| Crystal | Symmetry | Case | Method | Result |
|---|---|---|---|---|
| CoCN2 | P63/mmc | interstitial H | DFT-r2SCAN | binding energy of one added H atom -1.19 eV; volume that one added H atom takes up 2.9 Å³; change of the cell's net moment with one H atom added 1 μB |
| (101)-oriented YPt₂Si surface | Pnma | - | DFT-r2SCAN | work function 3.05 eV |
| CaAg₂Se₂ | P3̄m1 | - | DFT-HSE06 | computed least direct gap 1.52 eV; computed band gap with spin-orbit coupling 1.41 eV |
| Ru2VGe | Fm-3m | - | DFT-r2SCAN | volume 13.4 Å³ per atom |